HfCl adsorbed on Si-terminated HfSi(210) (axes b < c < a) | rev-vdW-DF2 | d(Hf_ads–Si_surf), shortest: 2.50 Å | nearest-neighbour distance from adsorbate Hf to surface Hf: 3.09 Å | d(Cl_ads–Hf_surf), shortest: 2.72 Å | internal Hf-Cl bond length of the adsorbate: 2.44 Å
HfI4 adsorbed on bare Si(100), with buckled dimers (p(2×2)), coverage 0.85 per nm², intact | r2SCAN+rVV10 | length of the shortest adsorbate-to-surface Hf-Si bond: 2.69 Å | length of the shortest adsorbate-to-surface I-Si bond: 2.55 Å | largest change in Hf–I bond distance upon adsorption: 0.449 Å